r2SCAN+rVV10 gives Mn(C4H4N2)2(SeCN)2 in C2/m, monoclinic (remark: without LO-TO splitting) an ω_max(Γ) of 3192 cm⁻¹.
DFT-r2SCAN predicts that Dion–Jacobson phase CsSr2Nb3O10 (remark: has imaginary modes; without LO-TO splitting) has an ω_max(Γ) of 943 cm⁻¹.
r2SCAN+rVV10 gives BaCu2SiSe3S in P1, triclinic (remark: without LO-TO splitting) an ω_max(Γ) of 501 cm⁻¹.
DFT-r2SCAN predicts that SrLaIrO6 in P-31c, trigonal (remark: has imaginary modes; without LO-TO splitting) has an ω_max(Γ) of 729 cm⁻¹.
DFT-r2SCAN gives Cs3Zn2PaO6 in P-3m1, trigonal (remark: has imaginary modes; without LO-TO splitting) an ω_max(Γ) of 748 cm⁻¹.
r2SCAN+U gives YScCr2O6 in R3 (remark: without LO-TO splitting) an ω_max(Γ) of 693 cm⁻¹.
r2SCAN+rVV10 predicts that BaYBSe4 in P2_1/m, monoclinic (remark: has imaginary modes; without LO-TO splitting) has an ω_max(Γ) of 573 cm⁻¹.
DFT-r2SCAN gives Y(SeO3)F in P21/c (remark: without LO-TO splitting) an ω_max(Γ) of 839 cm⁻¹.
DFT-r2SCAN predicts that In6S7 in P21/m (remark: without LO-TO splitting) has an ω_max(Γ) of 316 cm⁻¹.
DFT-r2SCAN gives ordered Mg0.5Zn0.5O in Pna2_1, orthorhombic (remark: without LO-TO splitting) an ω_max(Γ) of 578 cm⁻¹.
r2SCAN+rVV10 gives Tl2CdSnS4 in I-42m, tetragonal (remark: without LO-TO splitting) an ω_max(Γ) of 352 cm⁻¹.
DFT-r2SCAN predicts that RhF3 in R-3c (remark: without LO-TO splitting) has an ω_max(Γ) of 566 cm⁻¹.